1. monoclinic Ta2YScO8 (#5): DFT-PBE density ρ 7.248 g cm⁻³, average nearest-neighbor distance 1.963 angstrom, a-axis lattice constant 6.899 angstrom, lattice parameter b 10.89 angstrom, cell length c 5.027 angstrom, angle between the a and c axes of the conventional cell 130.8 degrees